Within DFT (r2SCAN), an In atom (with a share of the trapped electrons; neighbours O at 2.18, 2.23, 2.25 and 2.60 Å; nearest metal In at 3.07 Å; 1.58 Å from the defect) at an O vacancy holding one H (charge -1; as H on metal; the missing O was bonded to 2 In and 1 Zn; nearest metals In at 1.6 Å, In at 1.8 Å, Zn at 2.3 Å, In at 3.2 Å and In at 3.3 Å) in amorphous indium-zinc oxide (1:1 In:Zn) (remark: such values missed their lab check, which had only other elements; a learned potential made the glass; the structure isn't a minimum in HSE06; it may ionize in a larger cell; metals trap two of the electrons, and in HSE06 such forms are almost never as stable as charge +1) is found to have a ¹¹⁵In quadrupole coupling C_Q (eQV_zz/h) of -252 MHz and a quadrupolar asymmetry of 0.58. The initial uptake of tetrakis(dimethylamido)hafnium after the inhibitor butylphosphonic acid (100 Pa; a full layer wherever it stays) on OH-terminated Cu₂O(100) (5.6 bridging groups per nm², a model for native Cu oxide) relative to OH-terminated amorphous HfO₂ (6.7 groups per nm²) (p_precursor = 10 Pa) was studied in transition-state theory on HSE06-D3(BJ)//r2SCAN+rVV10 (no better than guessing on published processes) (remark: r2SCAN+rVV10 missed its lab check on sticking probabilities; first steps on ideal surfaces, not a film's selectivity; one patch of a glass that a learned potential made; this approach missed its lab check on selectivity; uptake on HfO2 is rough; uptake on oxidised Cu may be too low), where its log10 of the uptake rate on oxidised Cu over that on HfO₂ at 150 °C equals -64.3, its log10 of the uptake rate on oxidised Cu over that on HfO₂ at 250 °C equals -51.6 and its log10 of the uptake rate on oxidised Cu over that on HfO₂ at 350 °C equals -42.9. the gas-phase EI fragmentation pathway LaCl₃(AsH₃) + e⁻ → [LaCl₃]⁺ + AsH₃ + 2e⁻ was studied in ωB97M-V//ωB97X-D3(BJ) (remark: not checked against measurements), where its thermodynamic energy threshold E_thr at 0 K equals 10.68 eV. Within RPBE, an isolated Cu adatom at an Sn-alloyed A-type step edge on Cu(111) (Sn in alternate edge sites) (remark: the adatom is metastable, as it's lower once it enters or rearranges the surface; the added element's arrangement is assumed) is found to have an energy at the lower step edge relative to the terrace of -0.498 eV. SiCl* → Cl* + Si* on Si-terminated IrSi(011) (b < a < c setting) was studied in optB88-vdW//rev-vdW-DF2 (remark: the same calculation in rev-vdW-DF2 missed its lab check; the saddle is mainly another motion than the bond's breaking), where its reaction barrier measured from the adsorbed reactant equals 0.36 eV. Within DFT (r2SCAN), zirconium-substituted tetragonal HfO₂ (P42/nmc) with a cation doping level of 75% and sequential dopant filling of adjacent cation layers parallel to (100) of the ferroelectric phase (Zr₂₄Hf₈O₆₄ supercell, zero stress) (remark: the same calculation in r2SCAN+rVV10 missed its lab check; functionals disagree widely) is found to have an average clamped static dielectric constant of 73.1, a lowest principal clamped static permittivity ε^S of 17.7, an intermediate principal value of the clamped static dielectric tensor of 99.1 and a highest principal static relative permittivity at constant strain of 102.6. Within B2GP-PLYP-D3(BJ)//ωB97X-D3(BJ), the gas-phase dissociative ionization e⁻ + NsBu2 → CH3CH2CH(CH3)N + CH3CHCH2CH3⁺ + 2 e⁻ (parent molecule: di-sec-butylaminyl radical) (remark: not checked against measurements) is found to have a thermodynamic energy threshold E_thr at 0 K of 10.27 eV. Within scalar-relativistic LDA, an isolated system of one neutral carbon atom and one neutral hafnium atom (lowest potential curve found, separated-atom asymptote set to zero) (remark: not checked against measurements) is found to have a two-body interaction energy at 0.5 Å separation of 652.3 eV, a two-body interaction energy at 0.6 Å separation of 361.4 eV and a two-body interaction energy at 0.7 Å separation of 205.8 eV. Within scalar-relativistic r2SCAN, an isolated system of one neutral osmium atom and one neutral platinum atom (unrestricted formalism, lowest electronic state obtained) is found to have a S² expectation value at an internuclear distance of 1.6 Å of 0.00, a S² expectation value at an internuclear distance of 1.8 Å of 6.03, a S² expectation value at an internuclear distance of 2 Å of 6.04 and a S² expectation value at an internuclear distance of 2.2 Å of 6.04. Within r2SCAN+rVV10, a free-standing (001) slab of polar orthorhombic (Pca21) HfO₂ with 3 cation layers (polar c axis, F⁻ adsorption on the positive face and F-for-O substitution on the negative face, 1 of each per 26 Å² surface cell) (remark: the same calculation in HSE06 missed its lab check; the k-mesh can miss a band edge) is found to have an E_vac − E_VBM(bulk) at the positive polar surface of 6.91 eV and an ionisation energy I from bulk Ev at the surface with negative bound charge of 8.28 eV. Within hybrid DFT (HSE06), chromium at an interstitial site (Crᵢ) in wurtzite cadmium selenide (remark: a lower state may be missing; this method missed its lab check on levels) is found to have a zero-phonon energy for hole capture at a centre of charge +1 of 0.87 eV, a Franck–Condon relaxation energy on hole trapping by the +1 charge state of 0.53 eV, an average phonon energy ⟨ħω⟩ for hole trapping at a defect of charge +1 of 16 meV, a lower bound on the Huang–Rhys factor S for hole capture in charge state +1 of 33.0 and a ΔEb (classical, nonradiative hole capture, q = +1) of 0.05 eV. Within HSE06 on r2SCAN geometries, an In atom (bonded to 5 O at 2.05 to 2.40 Å) in amorphous 2:1:1 indium-gallium-zinc oxide (no defects, quench #7) (remark: such values missed their lab check, which had only other elements; a learned potential made the glass) is found to have a ¹¹⁵In quadrupole coupling C_Q (eQV_zz/h) of -255 MHz. Within scalar-relativistic Hartree-Fock, an isolated system of one neutral tungsten atom and one neutral mercury atom (CM-frame energies, classical scattering off the repulsive wall of the lowest electronic state found) (remark: not checked against measurements) is found to have a MTCS at 100 eV of 5.86 Å², a MTCS at 300 eV of 3.79 Å², a MTCS at 1000 eV of 2.25 Å² and a MTCS at 3000 eV of 1.32 Å². Within harmonic transition-state theory on RPBE//rev-vdW-DF2, the reaction Hacac* → acac* + H* on Al/Sc-terminated Al3Sc(111) (Hacac: acetylacetone (enol), acac: acetylacetonate) is found to have a log10 of the forward rate constant in s⁻¹ at 200 °C of 8.1, a log10 of the forward rate constant in s⁻¹ at 300 °C of 8.9, a log10 of the forward rate constant in s⁻¹ at 400 °C of 9.4, a log10 of the reverse rate constant in s⁻¹ at 300 °C, per site at unit coverages of -3.2 and a log10 of the reactive sticking probability at 300 °C of -8.5. Within r2SCAN+rVV10, Ge on Se's site in 2H-WSe2 in P63/mmc (remark: this charge state isn't settled) is found to have a Bader charge of the Ge atom in charge state 0 of -0.02 e. Within DFT (r2SCAN), a W atom (bonded to 13 W at 2.66 to 3.27 Å and 1 Zr at 3.58 Å; 1.5 Å into the electrode from the electrode's outer plane that the polarization points away from) in a stack of orthorhombic Hf0.5Zr0.5O2 between W(001) electrodes (remark: one small model of the interface) is found to have a q_Bader(W) in the ground state of 0.08 e. an isolated pair of neutral Ga and Zr atoms (lowest electronic state found, spin-unrestricted) was studied in scalar-relativistic LDA (remark: unlike r2SCAN's), where its net number of unpaired spins at a separation of 0.3 Å equals 1 and its net number of unpaired spins at a separation of 2 Å equals 1. Within a collision-limit estimate on r2SCAN-D4//PBE0-D3(BJ), the gas-phase reaction TaI3 → TaI2 + I (remark: not checked against measurements; a ground state's spin is unsure) is found to have a log10(k∞,max/s⁻¹) at 200 °C of -20.1, a log10(k∞,max/s⁻¹) at 300 °C of -13.9 and a log10(k∞,max/s⁻¹) at 400 °C of -9.6. Within r2SCAN ΔSCF on r2SCAN+rVV10 geometries, a Cl atom (in Cl3Si; bonded to Si; one of 3 alike) of reacted SiCl4 (split into Cl3Si (on O) and Cl (on Ga)) on amorphous InGaZnO4 with 6.9 OH per nm² (coverage 0.86 per nm²) (remark: not checked against measurements; one small patch, and a learned potential made the glass; the surface is metastable, as it has a lower form; other products may be lower) is found to have a Cl 2p3/2 binding energy shift relative to Cl bonded to Si in gas-phase SiCl₄ of -1.48 eV, a Cl 2p3/2 initial-state shift vs. Si-bound Cl in SiCl₄(g) of -0.32 eV and a Cl 2p3/2 BE shift due to final-state effects, referenced to Cl bound to Si in SiCl₄ vapor of -1.16 eV. Within PBEsol on r2SCAN+rVV10 geometries, a freestanding (101̄0)-oriented film of wurtzite AlN (P63mc, 6 cation layers thick) (2×1 in-plane cell, uptake of 2 H₂O per face per 31 Å²) (remark: not checked against measurements; sensitive to the arrangement of H) is found to have an absolute electrostatic potential energy difference between the vacuum regions on either side of the slab of 0.00 eV. A Zn atom (bonded to 3 O and 1 H; to 4 O without the defect; 1.72 Å from the defect) at interstitial H (charge -1; as H on metal; nearest metals Zn at 1.7 Å, Zn at 1.7 Å, Ga at 2.8 Å, Zn at 3.0 Å and In at 3.1 Å) in amorphous In-Ga-Zn oxide (In:Ga:Zn = 5:1:6) was studied in DFT (r2SCAN) (remark: such values missed their lab check; a learned potential made the glass; usually not the lowest form at this charge), where its C_Q (e²qQ/h) of ⁶⁷Zn equals 18.4 MHz and its quadrupolar asymmetry equals 0.83. the gas-phase EI fragmentation pathway Ta(OH)₄ + e⁻ → [Ta(OH)₃]⁺ + OH + 2e⁻ was studied in PBE0-D3(BJ)//ωB97X-D3(BJ) (remark: not checked against measurements), where its thermodynamic energy threshold E_thr at 0 K equals 10.63 eV. Within optB88-vdW//rev-vdW-DF2, the reaction Ir(EtCp)(cod)(g) + 30 H2O(g) → Ir(s) + 15 CO2(g) + 81/2 H2(g) (cod: 1,5-cyclooctadiene) (remark: this method missed its lab check, putting depositions too far uphill) is found to have a ΔE_rxn (electronic) of 12.70 eV, a ΔG at 200 °C with each gas at 1 bar of -7.29 eV, a ΔG at 300 °C with each gas at 1 bar of -9.95 eV and a ΔG at 400 °C with each gas at 1 bar of -12.73 eV. the gas-phase reaction YCl3(AsH3) → YCl3 + AsH3 was studied in a collision-limit estimate on CCSD(T)//PBE0-D3(BJ) (remark: not checked against measurements), where its log10(k∞,max/s⁻¹) at 200 °C equals 8.7, its log10(k∞,max/s⁻¹) at 300 °C equals 10.1 and its log10(k∞,max/s⁻¹) at 400 °C equals 11.1.